compound & space group & case & functional & remark & result \\
\hline
Al & Fm-3m & boron interstitial migration, path: the lowest for long-range travel & PBEsol & this method missed its lab check & migration volume (positive if pressure raises the barrier) 4.5 Å³; slope of the migration barrier with tensile biaxial strain in the (111) plane (minimum over orientations) -92 meV/%; slope of the migration barrier with tensile biaxial strain in the (111) plane (maximum over orientations) 41 meV/%; slope of the migration barrier with tensile strain under uniaxial stress along [100] (minimum over orientations) -43 meV/%; slope of the migration barrier with tensile strain under uniaxial stress along [100] (maximum over orientations) 65 meV/% \\
diamond-cubic Ge & Fd-3m & Zn migration by the interstitial mechanism, path: the lowest for long-range travel, charge +2 & r2SCAN & this method missed its lab check & migration volume (positive if pressure raises the barrier) 3.9 Å³; slope of the migration barrier with tensile biaxial strain in the (001) plane -23 meV/%; slope of the migration barrier with tensile strain under uniaxial stress along [110] (minimum over orientations) -15 meV/%; slope of the migration barrier with tensile strain under uniaxial stress along [110] (maximum over orientations) -8 meV/% \\
4H-SiC & P6$_{3}$mc & vacancy-assisted diffusion of substitutional bismuth on silicon sites, path: the lowest for long-range travel within one plane, charge +1 & PBEsol & a rival form or path lies close; not checked against measurements & migration volume (positive if pressure raises the barrier) 10.8 Å³ \\
wurtzite AlN & P6$_{3}$mc & gallium interstitial migration, path: the lowest for long-range travel within one plane, charge +1 & HSE06 & a rival form or path lies close; not checked against measurements & migration volume (positive if pressure raises the barrier) 1.8 Å³; slope of the migration barrier with tensile biaxial strain in the (001) plane 10 meV/%; slope of the migration barrier with tensile strain under uniaxial stress along [100] (minimum over orientations) -9 meV/%; slope of the migration barrier with tensile strain under uniaxial stress along [100] (maximum over orientations) 29 meV/% \\